Computed values

[r2SCAN+rVV10] low-cristobalite SiO₂(101) with 4.9 single silanol groups per square nanometre, reaction O-W(NtBu)2(NMe2)* + O3 → O-W(NtBu)2(NMeCH2-OOOH)* (oxidant's insertion; following O-H* + W(NtBu)2(NMe2)2 → O-W(NtBu)2(NMe2)* + HNMe2; the grafted W is bonded to one O of the surface), 1.63 nm² simulation cell: length of the new C-O bond in the product = 1.44 Å, length of the new H-O bond in the product = 0.97 Å